DFT results

Crystal, Space group, Theory, Remark, Mean electron mass [m_e]
rhombohedral strontium tantalum vanadium oxide (Sr₃TaVO₈), "R3m, no. 160", r²SCAN+D3(BJ)-ATM, doubtful, 5.76
rhombohedral sodium barium antimonide (Na₄BaSb₂), "R3̄m, no. 166", AM05, -, 0.09
Ca4AsSbO, I4mm, HLE16, -, 0.37
orthorhombic Al3 Ir1 Rh2 Ru3 Ti3, "Imm2, no. 44", HSE06, -, 0.41
orthorhombic scandium molybdenum nitride (ScMoN₃), "Pmc2₁, no. 26", PBEsol, -, 0.64
ScCdInO4, R3m, PBEsol, -, 0.24
monoclinic Cd1 Hg2 S2 Se1, "C2, no. 5", LDA, -, 0.62
rhombohedral magnesium titanium tin oxide (Mg₂TiSnO₆), "R3, no. 146", SG4, -, 0.88